At the hybrid DFT (HSE06) level, a vacant oxygen site near the boundary between amorphous SiO<sub>2</sub> and the (-201) face of β-phase Ga<sub>2</sub>O<sub>3</sub> (β-Ga<sub>2</sub>O<sub>3</sub> side of interface 2, 3.0 Å deep, site bound to 4 Ga atoms) (remark: one site in one model; includes a wider rearrangement of the stack; not converged with the cell's size; this method missed its lab check) shows a transition level above valence band of β-Ga2O3 (+2/0) of 3.36 eV, a transition level below conduction band of β-Ga2O3 (+2/0) of 0.84 eV, a transition level above valence band of amorphous SiO2 (+2/0) of 3.74 eV and a transition level below conduction band of amorphous SiO2 (+2/0) of 3.73 eV.